{"formula": "Fm-3m YN(100) on P4/mbm RbAlF4(001)", "xc": "r2SCAN+rVV10 with HSE06 band edges", "valence-band edge of YN above that of RbAlF4 [eV]": 4.02, "conduction-band edge of YN above that of RbAlF4 [eV]": -4.58}
{"formula": "interface between Sc and AlSb(110)", "xc": "r2SCAN with HSE06 band edges", "remark": "this method failed a lab check: a barrier's change between two contacts on one III–V crystal; this method failed a lab check: a barrier's change between two nitrides or other such compounds on Si or Ge", "Schottky barrier Φ_n [eV]": 0.638, "Schottky barrier Φ_p [eV]": 0.933}
{"formula": "vertical SnO/WSTe heterostructure of monolayers", "xc": "r2SCAN+rVV10 with HSE06 band edges", "remark": "this method failed a lab check: barrier for holes", "valence-band edge of WSTe above that of SnO [eV]": 1.46}
{"formula": "GaSb/In0.875Al0.125As0.875Sb0.125, coherently strained to (001)-oriented GaSb", "xc": "HSE06 + SOC", "conduction-band edge of In0.875Al0.125As0.875Sb0.125 above that of GaSb [eV]": -0.736, "valence-band edge of GaSb above that of In0.875Al0.125As0.875Sb0.125 [eV]": 0.498, "computed energy gap of GaSb [eV]": 0.589, "computed energy gap of In0.875Al0.125As0.875Sb0.125 [eV]": 0.352}
{"formula": "film of MgPd(111) (Pm-3m) on CaZn2P2(0001) (P-3m1)", "xc": "r2SCAN+rVV10", "minimum atom–atom distance between film and substrate [Å]": 2.38, "interface dipole Δ [eV]": -0.107}
{"formula": "rock salt-type LiF(001)–Mo(110) interface", "xc": "r2SCAN+rVV10 with HSE06 band edges", "Schottky barrier Φ_n [eV]": 5.81}
{"formula": "scheelite-type CaMoO4(001)–Ni(001) interface", "xc": "r2SCAN+rVV10 with HSE06 band edges", "Schottky barrier Φ_n [eV]": 0.719}
{"formula": "Cd on InGaP2(001)", "xc": "r2SCAN with HSE06 band edges", "remark": "this method failed a lab check: a barrier's change between two contacts on one III–V crystal; this method failed a lab check: a barrier's change between two nitrides or other such compounds on Si or Ge", "Schottky barrier Φ_n [eV]": 1.27, "Schottky barrier Φ_p [eV]": 0.462}